DFT results

We ran r2SCAN + T-matrix and Boltzmann transport on a substitutional Nb impurity at the Zn site in GaInZnO4 in R3m (orientationally averaged, ordered configuration, +3 charge state, without scattering by free carriers) (remark: this method missed its lab check on dopants that give free carriers; the defect's scattering is probably a little low; the real, disordered material conducts heat much less well) and found that its concentration of defects at which the phonon thermal conductivity at 300 K falls by 50% is 4.7e+20 cm^-3.
We ran rev-vdW-DF2 on the reaction HCOOH* → CHOH* + O* on Mo(321) precovered with 2.4 (Cp) per nm² (1.67 nm² cell) (remark: this method missed its lab check on clean surfaces' barriers; the layer has a lower arrangement that the search missed) and found that its activation barrier relative to the adsorbed reactant is 0.21 eV and its reverse barrier height, E_b,rev, from products at infinite separation on the surface is 1.35 eV.
When the Al-B pair (Al_Si–B_Si) in β-Si3N4 (charge -1, spin 1/2, about Cs symmetry, nucleus: B with 4 N at 1.59 to 1.63 Å, part of the defect, 1.63 Å from the atom with the most spin) is calculated with hybrid DFT (HSE06), the boron-11 quadrupole coupling constant (QCC) is 0.36 MHz, the quadrupolar asymmetry parameter η_Q is 0.60, the atomic spin population (Voronoi partitioning) is -0.011 electrons, the spin-up minus spin-down s occupation in the atom's PAW sphere is -0.004 electrons and the p-orbital spin population in the atom's PAW sphere is -0.014 electrons.
We ran r2SCAN+rVV10 on the band of the symmetric N-C stretch of CH3 bonded to N (3 modes per cell) at the reacting site after the step Ge-H* + Hf(NMe2)4 → Ge-Hf(NMe2)3* + HNMe2 on Ge(111), with one H on each top Ge atom (1.2 nm² cell) (remark: the product may have lower forms) and found that its min. harmonic freq. in the band is 956 1/cm and its ω_harm (highest mode of the band) is 968 1/cm.
We ran r2SCAN ΔSCF on r2SCAN+rVV10 geometries on a surface Zn atom (bonded to O and 2 F, and to 2 F of the adsorbate; 2.7 Å below the adsorbate-free surface's top heavy atom) beside reacted WF6 (split into F5W (on O and Zn) and F (on Zn)) on ZnO(10-10) (wurtzite), fluorinated, 11.9 F per square nanometre (coverage 0.75 × 10¹⁴ cm⁻²) (remark: its lab check passed, but had no case like this; the surface is metastable, as it has a lower form; other products may be lower) and found that its XPS chemical shift of Zn 2p3/2 from the substrate component is 1.16 eV, its initial-state term of ΔE_B(Zn 2p3/2) relative to the substrate line is 0.44 eV and its relaxation contribution to the Zn 2p3/2 chemical shift with respect to the substrate peak is 0.72 eV.
When Si-doped GaSb (F-43m, 2.7×10²⁰ cm⁻³, 1.56% of Ga sites substituted) (neutral dopants in a periodic supercell, lattice constants fixed at the undoped r2SCAN+rVV10 values, without SOC) is calculated with DFT (r2SCAN) (remark: the same calculation in HSE06 missed its lab check), the computed E_g(charged) − E_g(neutral) for the undoped host with as many extra electrons in jellium is 0.000 eV.
We ran ωB97M-V/SMD//B3LYP-D4 on the aqueous oxidation of the Si-Si bond of Si(SiH3)2F-SiH3 (a cluster model of silicon) by H2O2 with HF (3 further explicit waters, etchant at 1 mol/L, its parts already together, multistep oxidation) (remark: this method missed its lab check) and found that its free energy of the pre-reaction complex with respect to the isolated reactants at 25 °C is 20.2 kJ/mol, its Gibbs free energy of the first transition state (Si-O bond formation and H transfer) relative to the separated reactants at 25 °C is 49.0 kJ/mol, its Gibbs free energy change for forming the intermediate adduct from the separated reactants at 25 °C is 48.0 kJ/mol, its ΔG(isolated reactants → TS2) at 25 °C (Si-O formation, Si-Si and O-O cleavage and 3 H transfers in TS2) is 87.8 kJ/mol and its ΔG of the product complex vs. separated reactants (25 °C) is -501.9 kJ/mol.
When C-doped AlP (F-43m, 7.6×10²⁰ cm⁻³, 3.12% of P sites substituted) (regularly spaced neutral dopants, constrained to the pristine r2SCAN cell, no SO coupling) is calculated with TASK on r2SCAN geometries (remark: not checked against measurements), the scattering potential of the dopant for valence band holes (product of cell volume and r.m.s. matrix element, wave vector change 0.57 Å⁻¹, 0.15 eV from the band edge) is 35 eV Å³.
When the band of the antisymmetric Ga-N stretch of N bonded to three Ga and Hf (the 2nd highest in wavenumber of 3 such; 2 modes per cell) at the reacting site after the step Hf(NMe2)4 → Hf(NMe2)3* + NMe2* on bare GaN(10-10) (1.0 nm² cell) is calculated with r2SCAN+rVV10 (remark: the product may have lower forms), the average length of the bonds undergoing the stretching vibration is 1.984 Å and the k_∥ (Cartesian, interatomic, along the bond) is 6.4 eV/Å².
When substitutional Si on the P site at the P core of the undissociated 60° dislocation in InP in F-43m (Burgers vector 1/2⟨110⟩, line along ⟨110⟩, glide plane (111), core structure: glide set, with a 5/7 ring and a single period, one defect per 16.7 Å of line) is calculated with DFT (r2SCAN) (remark: this method missed its lab check in Si; includes the potential of a charged line, which depends on the cell), the E_bind to the dislocation, positive when bound, E_F at 63% of E_g from the valence band maximum, q_core = +1 and q_bulk = -1 is 1.23 eV.
When interstitial H in amorphous In-Ga-Mg oxide (In:Ga:Mg = 1:1:1) (mean over O sites bonded to 2 Ga + 1 Mg) is calculated with DFT (r2SCAN) (remark: a learned potential made the glass; not checked against measurements), the energy referenced to the average over O sites, charge +1 is -0.01 eV.
We ran harmonic transition-state theory on optB88-vdW//rev-vdW-DF2 on the reaction Rh(CH2CHCH2)(CH2CHCH)* → Rh(CH2CHCH2)* + CH2CHCH* on Al/Rh-terminated RhAl(110) precovered with 3.0 I per nm² (1.01 nm² cell) (remark: the same calculation in rev-vdW-DF2 missed its lab check on clean surfaces' barriers; the barrier may be too high, as the path starts above the reactants' lowest state; the saddle has no imaginary mode on a rigid slab; the barrier may be too low, as DFT didn't follow the whole path) and found that its log10(k_1/s⁻¹), forward step, T = 200 °C is -1.7, its log10(k_1/s⁻¹), forward step, T = 300 °C is 0.9, its log10(k_1/s⁻¹), forward step, T = 400 °C is 2.7 and its common logarithm of the rate constant of the back reaction in s⁻¹ per site, at 300 °C and unit coverages is 2.3.
When the band of the bend of OH bonded to Si (one mode per cell) at the reacting site after the step Zr-O-H* + Hf(NMe2)4 → Zr-O-Hf(NMe2)3* + HNMe2 (earlier: ZrCl4 binds at O-H and loses Cl as HCl, then H2O replaces the grafted group's Cl with OH, releasing HCl (three times)) on Q³ α-cristobalite SiO2(101) surface (4.9 SiOH nm⁻²) (slab model with a cell area of 1.6 nm²) is calculated with r2SCAN+rVV10 (remark: such values missed their lab check in r2SCAN+rVV10; the product may have lower forms), the harmonic frequency is 1309 1/cm.
When Y- and P-codoped o-Hf0.5Zr0.5O2 (Pca2₁), Y at 3.12% and P at 3.12% of the cation sublattice (relaxed lattice parameters and positions (zero stress), one Hf15Zr15YPO64 SQS, no configurational averaging) is calculated with r2SCAN+rVV10 (remark: not checked against measurements), the orientationally averaged ε_∞ is 4.79.
When Al(EtCp) adsorbed on Al/Ru-terminated RuAl(110) is calculated with detailed balance with unit sticking on optB88-vdW//rev-vdW-DF2 (remark: the same calculation in rev-vdW-DF2 missed its lab check on binding energies), the log10 k_des (s⁻¹) at 200 °C is -15.4, the log10 k_des (s⁻¹) at 300 °C is -9.6 and the log10 k_des (s⁻¹) at 400 °C is -5.5.
We ran DFT (PBEsol) on SnSiSSe in SnS-type monolayer form, Si and Se up, Sn and S down (polar input structure, geometry optimized) (remark: not checked against measurements; another form is lower than the polar one) and found that its lattice constant along the armchair (AC) axis is 4.137 Å, its in-plane lattice constant along zigzag is 3.901 Å, its geometric thickness (between the outermost planes of atomic centers) is 2.66 Å, its off-center displacement of the metal ions along the armchair axis is 0.298 Å, its 2D polarization (in-plane) is 313 pC/m and its vacuum-to-vacuum electrostatic potential step (top minus bottom) is -0.862 V.